Calculated properties

isotropic Eliashberg theory in r2SCAN gives TiNb2C3 (space group Immm) a T_c from the isotropic Eliashberg equations using r2SCAN with any SOC correction applied of 7.4 K.